We ran r2SCAN meta-GGA on ZnInAlTeSe3 (#1) and found that its refractive indices for light polarised (at θ = 78° from z and φ = −46° from x) is 2.575, its refractive indices for light polarised (at θ = 17° from z and φ = 86° from x) is 2.608 and its refractive indices for light polarised (at θ = 77° from z and φ = −138° from x) is 2.659.
We ran r2SCAN meta-GGA on Cs2MgH4 (#139) and found that its mean on site force constant (Cs) is 39 N/m, its mean on site force constant (Mg) is 88 N/m and its mean on site force constant (H) is 37 N/m.
We ran r2SCAN meta-GGA on BaCaSi (#129) and found that its mean on site force constant (Ba) is 41 N/m, its mean on site force constant (Ca) is 72 N/m and its mean on site force constant (Si) is 63 N/m.
When Ba3LaInO6 (#167) is calculated with r2SCAN meta-GGA, the vibrational free energy (50 K) is 41 meV/atom, the vibrational free energy (100 K) is 38 meV/atom, the vibrational free energy (200 K) is 22 meV/atom, the vibrational free energy (298 K) is -4 meV/atom, the vibrational free energy (600 K) is -123 meV/atom and the vibrational free energy (1000 K) is -340 meV/atom.